Calculated properties

[HSE] diamond cubic Si (Fd-3m), Pt on Si's site next to interstitial O, charge -1, spin 1/2, about Cs symmetry, nucleus: Si with 4 Si at 2.32 to 2.37 Å, 3.86 Å from the atom with the most spin, mean of 2 alike (remark: sensitive to the k-mesh; the isotropic part lacks core polarization): smallest-magnitude principal value of the ²⁹Si hyperfine tensor = -22.0 MHz, middle principal silicon-29 HFC value by magnitude = -22.3 MHz, ²⁹Si principal hyperfine coupling constant of largest magnitude = -31.2 MHz